Computed values

We ran r²SCAN+rVV10 on monoclinic K₄InCl₅ in C2/m and found that its b-axis electron effective mass is 0.72 m_e, its conduction-band effective mass at 4° from the a axis is 6.5 m_e and its electron effective mass m_e* at 4° from the (001) normal is 35 m_e.
We ran DFT (r2SCAN) on calcite calcium carbonate in R3̄c and found that its m_n* parallel to the (001) plane is 2.2 m_e and its electron effective mass along the c axis is 1.9 m_e.
We ran r²SCAN+rVV10 on monoclinic C₆H₇N₃ in P2₁/c and found that its electron effective mass perpendicular to the ab plane is 0.89 m_e and its electron effective mass along [100] is 5.1 m_e.
We ran r²SCAN+rVV10 on triclinic C₁₆H₁₇ClO₄ in P1̄ and found that its m_e* at 5° from c is 3.3 m_e, its effective mass m_n* for electrons 11° away from [11̄0] is 6.2 m_e and its effective mass m_n* for electrons 15° away from [111̄] is 17 m_e.
We ran DFT (r2SCAN) on triclinic Cs₂Pu₃O₈(TeO₃)₂ in P1̄ and found that its conduction-band effective mass at 6° from the a axis is 12 m_e and its effective mass m_n* for electrons 19° away from [111] is 50 m_e.
We ran DFT (r2SCAN) on CsEr2Cu3Se5 in Cmcm and found that its electron effective mass along [100] is 0.24 m_e, its b-axis electron effective mass is 1.5 m_e and its electron effective mass along the c axis is 1.9 m_e.
When KCo(SO4)2 in P-1 is calculated with r²SCAN+U, the effective mass m_n* for electrons 9° away from [110] is 31 m_e.
When tetragonal Na₅Y₄Si₄O₁₆F in I4̄ is calculated with DFT (r2SCAN), the m_n* parallel to the (001) plane is 0.53 m_e and the electron effective mass along the c axis is 0.57 m_e.
We ran r²SCAN+rVV10 on triclinic C₁₃H₁₂MnN₈ in P1̄ and found that its effective mass m_n* for electrons 17° away from [111] is 11 m_e and its effective mass m_n* for electrons 21° away from [111̄] is 24 m_e.
When monoclinic Cs₃PmAc₂Se₆ in C2/m is calculated with r²SCAN+rVV10, the b-axis electron effective mass is 0.48 m_e, the conduction-band effective mass at 9° from the a axis is 0.50 m_e and the electron effective mass m_e* at 9° from the (001) normal is 0.60 m_e.
We ran r²SCAN+rVV10 on triclinic Li₂SrOsCl₈ in P1̄ and found that its effective mass m_n* for electrons 6° away from [110] is 20 m_e.
When hexagonal Rb₂K₃AgP₂ in P6₃/mmc is calculated with r²SCAN+rVV10, the m_n* parallel to the (001) plane is 0.34 m_e and the electron effective mass along the c axis is 0.20 m_e.
We ran DFT (r2SCAN) on La(SeO3)Cl in Pnma and found that its b-axis electron effective mass is 2.3 m_e, its electron effective mass along [100] is 13 m_e and its electron effective mass along the c axis is 35 m_e.
We ran DFT (r2SCAN) on SrCdGa4O8 in Imm2 and found that its b-axis electron effective mass is 0.30 m_e, its electron effective mass along the c axis is 0.31 m_e and its electron effective mass along [100] is 0.32 m_e.
We ran DFT (r2SCAN) on SrSbO3 in P21/c and found that its m_e* at 19° from c is 0.32 m_e, its b-axis electron effective mass is 0.40 m_e and its electron eff. mass (19° off the (100) normal) is 0.51 m_e.
We ran DFT (r2SCAN) on orthorhombic ZrSn₃F₁₀ in Cmcm and found that its electron effective mass along the c axis is 1.1 m_e, its electron effective mass along [100] is 1.6 m_e and its b-axis electron effective mass is 3.7 m_e.
When RbTa(PO4)2 in P-3 is calculated with DFT (r2SCAN), the m_n* parallel to the (001) plane is 1.8 m_e.
When orthorhombic SrGdO(BO₃) in Pnma is calculated with DFT (r2SCAN), the b-axis electron effective mass is 0.43 m_e, the electron effective mass along the c axis is 0.71 m_e and the electron effective mass along [100] is 0.74 m_e.
When Ag3CuS2 in I41/amd is calculated with DFT (r2SCAN), the m_n* parallel to the (001) plane is 0.37 m_e and the electron effective mass along the c axis is 0.33 m_e.
We ran r²SCAN+rVV10 on tetragonal RbIn₄Br₅ in I4/m and found that its m_n* parallel to the (001) plane is 0.56 m_e and its electron effective mass along the c axis is 0.31 m_e.
We ran r²SCAN+U on Na2SrCoV2O8 in P21/c and found that its electron effective mass along the c axis is 2.0 m_e and its b-axis electron effective mass is 2.6 m_e.
We ran DFT (r2SCAN) on monoclinic BaYb₂Mo₄O₁₆ in C2/c and found that its electron effective mass along [100] is 50 m_e.
We ran DFT (r2SCAN) on benitoite-type KCaP₃O₉ and found that its m_n* parallel to the (001) plane is 0.53 m_e and its electron effective mass along the c axis is 0.59 m_e.
When hexagonal AuScO₂ in P6₃/mmc is calculated with DFT (r2SCAN), the m_n* parallel to the (001) plane is 1.6 m_e and the electron effective mass along the c axis is 0.33 m_e.